1. monoclinic HfO₂(1̄11) fluorinated to 18.3 F atoms/nm², surface Hf atom (bonded to 6 F, and to N of the adsorbate; 0.2 Å below the adsorbate-free surface's top heavy atom) beside intact adsorbed HfCp(NMe2)3, areal coverage of 0.76 per square nanometer: r²SCAN ΔSCF on r²SCAN+rVV10 geometries (remark: its lab check passed, but had no case like this; the surface is metastable, as it has a lower form; a bond of the surface opens; less sure, as electrons probably drifted into a level that the hole pulls down; less sure for a transition metal in a compound) ΔE_B(Hf 4f7/2) relative to the substrate line 1.38 eV, final-state contribution to the Hf 4f7/2 core-level shift relative to the substrate peak 0.34 eV